formula & symmetry & case & theory & remark & surface energy [J/m²] \\
\hline
Ge2C & I4_1/amd & (1 1 0)-oriented surface, slab thickness = 14.7 Å & GGA-PBEsol & - & 1.2 \\
Co3PdNi & R3m & (11-20) surface, 7.6 Å film & HSE & doubtful: it includes the strain energy of another functional's geometry & 1.4 \\